DFT results

MACE-MPA-0 (machine-learned potential) gives trigonal ordered MnSe<sub>0.5</sub>Te<sub>0.5</sub> (P3m1) (remark: not the ground state) a G<sub>VRH</sub> of 13.72 GPa, a VRH Young's modulus of 36.81 GPa, a second-order elastic constant C<sub>11</sub> of 57.56 GPa, a second-order elastic constant C<sub>12</sub> of 28.49 GPa, a second-order elastic constant C<sub>13</sub> of 27.16 GPa and a second-order elastic constant C<sub>33</sub> of 66.93 GPa.

PET-OMat-S (machine-learned potential) gives tetragonal NiAu<sub>8</sub> (I4/mmm) a G<sub>VRH</sub> of 13.70 GPa, a VRH Young's modulus of 39.80 GPa, a second-order elastic constant C<sub>11</sub> of 151.9 GPa, a second-order elastic constant C<sub>12</sub> of 125.7 GPa, a second-order elastic constant C<sub>13</sub> of 137.9 GPa and a second-order elastic constant C<sub>33</sub> of 147.6 GPa.

PET-OMAD-S (machine-learned potential) predicts that MgSbTe2Br (C2/m) (on the lattice of MgSbTe2I) has a G<sub>VRH</sub> of 9.22 GPa, a VRH Young's modulus of 23.18 GPa, a Poisson's ratio (Hill) of 0.257, a v<sub>L</sub> (polycrystal) of 2.367 km/s, an aggregate shear-wave velocity V<sub>S</sub> of 1.353 km/s and an elastic Debye temperature θ<sub>D</sub> of 141.4 K.

MACE-MPA-0+D3(BJ) (machine-learned potential) predicts that HgIn4As4S (R3m) has a G<sub>VRH</sub> of 18.25 GPa, a VRH Young's modulus of 49.31 GPa, a second-order elastic constant C<sub>11</sub> of 86.02 GPa, a second-order elastic constant C<sub>12</sub> of 42.11 GPa, a second-order elastic constant C<sub>13</sub> of 36.92 GPa and a second-order elastic constant C<sub>33</sub> of 93.94 GPa.